Calculated properties

compound, space group, system, functional, remark, result
t-zirconium(IV) oxide, -, "nickel at the zirconium position, 1 in 8", HSE06, -, calculated E_gap (HOMO-LUMO) 0.000 eV; total spin moment ms of the cell 4 μ_B; highest spin moment of any atom 2.079 μ_B
full-Heusler ZrFe2Si, -, "neutral iron on the silicon site, 32-atom cell", OFR2, "doubtful: the moment doesn't fit the electron count, so bands are partly filled on this k-mesh", calculated E_gap (HOMO-LUMO) 0.000 eV
KTaO3, Pm-3m, "Cr substituting for Ta, 12.5% Cr", PBEsol, -, calculated E_gap (HOMO-LUMO) 0.000 eV
RbKMgCl4, "I4mm, tetragonal", "antimony at the magnesium position, 1 in 5", DD-RSH-CAM, -, calculated E_gap (HOMO-LUMO) 4.027 eV; total spin moment ms of the cell 1 μ_B; highest spin moment of any atom 0.412 μ_B
Cs2NaAsBr6, "Fm-3m, cubic", "neutral bromine-site vacancy, 30-atom cell", HSE06, -, calculated E_gap (HOMO-LUMO) 1.718 eV; total spin moment ms of the cell 1 μ_B; highest spin moment of any atom 0.532 μ_B
SrBi2S4, "Cmcm, orthorhombic", "arsenic at the sulfur position (next to 4 Bi), 6.25% As", OFR2, -, calculated E_gap (HOMO-LUMO) 0.248 eV
Sr2Zn2P3, "P-1, triclinic", -, PBEsol, -, calculated E_gap (HOMO-LUMO) 0.133 eV
Ga7AlAsSb7, R3m, -, HSE06, -, calculated E_gap (HOMO-LUMO) 0.065 eV
Rh6Bi3Te8Se, "P1, triclinic", far pair, r2SCAN, -, calculated E_gap (HOMO-LUMO) 0.000 eV
Mn2CoAl, "F-43m, cubic", "gold at the cobalt position, 1 in 8", HSE06, "doubtful: the moment doesn't fit the electron count, so bands are partly filled on this k-mesh", calculated E_gap (HOMO-LUMO) 0.000 eV; total spin moment ms of the cell 66.75 μ_B; highest spin moment of any atom 3.858 μ_B
Sn3Si13, "R3m, rhombohedral", "neutral tin-site vacancy (site 2 of 3), 48-atom cell", HSE06, -, calculated E_gap (HOMO-LUMO) 0.000 eV
Hg7Se2Te5, P1, "Sb substituting for Te (site 2 of 5), 1 in 10", MS1, -, calculated E_gap (HOMO-LUMO) 0.000 eV
YPt2B, "P3_212, trigonal", "cobalt at the platinum position, 1 in 18", r²SCAN+rVV10, -, calculated E_gap (HOMO-LUMO) 0.000 eV
SnSi2, "P2/m, monoclinic", "neutral silicon-site vacancy (site 4 of 4), 24-atom cell", r2SCAN, -, calculated E_gap (HOMO-LUMO) 0.000 eV
Hg3SeTe2, "P3m1, trigonal", -, PBEsol, -, calculated E_gap (HOMO-LUMO) 0.000 eV
Bi3NbO7, C2221, "neutral O vacancy (site 3 of 5), 44-atom cell", HSE06, -, calculated E_gap (HOMO-LUMO) 1.343 eV
InCdTiCl6, "P312, trigonal", -, SCAN0, -, calculated E_gap (HOMO-LUMO) 3.703 eV; highest spin moment of any atom 0.909 μ_B
chalcopyrite CGSe, -, "molybdenum at the gallium position, 1 in 8", r2SCAN, -, calculated E_gap (HOMO-LUMO) 0.090 eV
B20 CoSi, P213, "Sb substituting for Co, 6.25% Sb", WC, -, calculated E_gap (HOMO-LUMO) 0.000 eV
Cd2HgSe3, R3, "Au substituting for Cd (site 1 of 2), 1 in 8", SCAN+rVV10, -, calculated E_gap (HOMO-LUMO) 0.000 eV
HfSnPt2S8, "Cm, monoclinic", "bismuth at the tin position, 1 in 4", rVV10, -, calculated E_gap (HOMO-LUMO) 0.141 eV
GaAl5P3As3, "Pm, monoclinic", "neutral arsenic-site vacancy (site 1 of 3), 24-atom cell", HSE06, -, calculated E_gap (HOMO-LUMO) 0.000 eV
Ca3SiO, "Imma, orthorhombic", "palladium at the calcium position (10-fold site), 1 in 18", LDA, -, calculated E_gap (HOMO-LUMO) 0.000 eV
WSe2, P-6m2, "neutral W vacancy (site 1 of 3), 36-atom cell", r2SCAN, -, calculated E_gap (HOMO-LUMO) 0.000 eV
SrVO3, "P2_1/m, monoclinic", "niobium at the vanadium position, 1 in 6", HSEsol, -, calculated E_gap (HOMO-LUMO) 1.441 eV; total spin moment ms of the cell 6 μ_B; highest spin moment of any atom 1.510 μ_B
Mg3Cd3S2Se4, "P3m1, trigonal", "antimony at the cadmium position (next to 3 S and 1 Se), 1 in 12", DD-r²SCANH, -, calculated E_gap (HOMO-LUMO) 1.698 eV; total spin moment ms of the cell 1 μ_B; highest spin moment of any atom 0.384 μ_B
B-type scandium sesquioxide, "C2/m, monoclinic", "phosphorus at the oxygen position (site 3 of 5), 1 in 27", r²SCAN0, -, calculated E_gap (HOMO-LUMO) 2.467 eV; total spin moment ms of the cell 1 μ_B; highest spin moment of any atom 0.446 μ_B
Mg2Ag2Ga2Se5I, "Cm, monoclinic", middle pair, LDA, -, calculated E_gap (HOMO-LUMO) 0.000 eV
Rb2K2CdP2, "R-3m, rhombohedral", "barium at the rubidium position, 1 in 8", PBEsol, -, calculated E_gap (HOMO-LUMO) 0.000 eV
Cu2CdGeSe3Te, "Cm, monoclinic", -, HISS, -, calculated E_gap (HOMO-LUMO) 1.140 eV
B5N3P2, "R3m, rhombohedral", "neutral phosphorus on the nitrogen site (site 1 of 3), 40-atom cell", r2SCAN, -, calculated E_gap (HOMO-LUMO) 0.164 eV
Ba2HgO2Br2, "C2/m, monoclinic", "sulfur at the bromine position, 1 in 8", PBEsol0, -, calculated E_gap (HOMO-LUMO) 2.546 eV; total spin moment ms of the cell 1 μ_B; highest spin moment of any atom 0.702 μ_B